{"formula": "orthorhombic Y2Ni3TiGe4", "sg": "C222", "xc": "r²SCAN+rVV10+SOC", "density of states within about 0.4 eV of the Fermi level [states/eV per atom]": 0.452}
{"formula": "K2Na2HgAs2", "sg": "R-3m", "case": "(0001) surface, 9.4 Å film", "xc": "DFT-r2SCAN", "ionization potential [eV]": 2.07}
{"formula": "hexagonal NbNi3", "sg": "P63/mmc", "xc": "SevenNet-l3i5 (machine-learned potential)", "bulk modulus [GPa]": 205}
{"formula": "trigonal In2GaAl3As6", "sg": "P31m", "xc": "DFT-r2SCAN", "lattice constant a [Å]": 7.107, "lattice constant c [Å]": 6.744}
{"formula": "La3Co2Ge4", "sg": "C2/m", "case": "As substituting for Ge (3-fold site), 1 in 12", "xc": "DFT-r2SCAN", "density of states within about 0.4 eV of the Fermi level [states/eV per atom]": 0.605}
{"formula": "Sr4Se3Te", "sg": "Pmmm", "xc": "DFT-r2SCAN", "volume [Å³/atom]": 32.7}
{"formula": "tetragonal CsMgTlF4", "sg": "I4mm", "xc": "SevenNet-l3i5+D3(BJ) (machine-learned potential)", "volume [Å³/atom]": 18.0}
{"formula": "rhombohedral Sc5CuSe2S6", "sg": "R3m", "xc": "PET-MAD-S 1.6 (machine-learned potential)", "transverse speed of sound in a polycrystal [km/s]": 2.707, "elastic Debye temperature [K]": 323.5}
{"formula": "CaZnAsCl", "case": "substitutional sulfur impurity at the chlorine site in a sheet, 1 in 8", "xc": "DFT-PBEsol", "remark": "doubtful", "work function [eV]": 5.02}
{"formula": "(100)-oriented tetragonal SrZn2AlSi surface", "sg": "I4mm", "case": "10.6 Å film", "xc": "PET-MAD-S 1.6 (machine-learned potential)", "surface energy [J/m2]": 0.99}
{"formula": "1T-ZrTe2", "xc": "r²SCAN+SOC", "remark": "doubtful", "density of states within about 0.4 eV of the Fermi level [states/eV per atom]": 0.252}
{"formula": "(11-20)-oriented trigonal CoAu2AgIn surface", "sg": "P3m1", "case": "4.3 Å film", "xc": "DFT-PBEsol", "magnetic moment [μB/atom]": 0.30}
{"formula": "rhombohedral V6WO12", "sg": "R-3", "xc": "DFT-r2SCAN", "lattice constant a [Å]": 8.934, "lattice constant c [Å]": 8.299, "density [g/cm³]": 5.918, "mean distance to the nearest neighbour [Å]": 1.951, "shortest distance between two atoms [Å]": 1.937}
{"formula": "CsCl-type OsSi", "case": "substitutional ruthenium impurity at the osmium site, 1 in 16", "xc": "DFT-r2SCAN", "density of states within about 0.4 eV of the Fermi level [states/eV per atom]": 0.126}
{"formula": "monoclinic RhNi2Pt2", "sg": "C2/m", "xc": "DFT-r2SCAN", "remark": "doubtful: the average over energy may be far from the value at the Fermi level itself, and can even change the other way", "density of states within about 0.4 eV of the Fermi level [states/eV per atom]": 1.089}
{"formula": "tetragonal Ba5Bi2O2", "sg": "P4/mmm", "case": "neutral bismuth vacancy (12-fold site), 36-atom cell", "xc": "DFT-r2SCAN", "remark": "doubtful: the moment doesn't fit the electron count, so bands are partly filled on this k-mesh", "net spin moment of the cell [μB]": 0.500, "largest spin moment on one atom [μB]": 0.009}